Calculations on the W3Mn20C6 (0001) surface [R-3m, no. 166] with r2SCAN yield a work function of 4.3 eV.